| compound | space group | system | theory | remark | electron effective mass [m_e] |
|---|---|---|---|---|---|
| SnSi3Ge4 | P-4m2 | -1.6% uniaxial strain parallel to [001] | GFN1-xTB (tight binding) | doubtful: the gap is so narrow that the bands may be inverted | 0.30 |
| CaZnC2O6 | R-3 | - | mBJ | - | 1.58 |
| strontium tin oxide | Cmmm | in the SrTiO3 lattice | GLLB-SC | - | 0.29 |
| Ge2Si3 | C2/m | +2.4% (001) biaxial strain, out-of-plane dimension fixed | PBEsol | - | 0.25 |